Calculated properties

Crystal	Symmetry	Method	Result
Cu2ZnSiSe2S2	Fmm2	r2SCAN	n(Cu 3d) per atom summed over filled states 9.8; centre of gravity of the occupied Cu 3d states with respect to the top of the valence band -1.91 eV; n(Zn 3d) per atom summed over filled states 10; centre of gravity of the occupied Zn 3d states with respect to the top of the valence band -7.54 eV; n(Si 3p) per atom summed over filled states 2.2; n(Se 4p) per atom summed over filled states 4.8
BaYSe2	R3m	r2SCAN+rVV10	daylight transmittance of a 10 nm film 86 %; width of the photon-energy range with hyperbolic dispersion 0.15 eV; average interband contribution to Im(ε) in the 800–2500 nm range 8.2
LaSc2Ag	P4mm	r2SCAN	atomic volume 25.9 Å³ per atom
LiO2	Pbca	HSE06	calculated bandgap 1.84 eV